Pd₀.₅₀₈Ir₀.₄₉₂ (Fm3̄m, no. 225), substitutionally disordered alloy by DFT (r2SCAN) -> mean atomic volume 14.5 Å^3/atom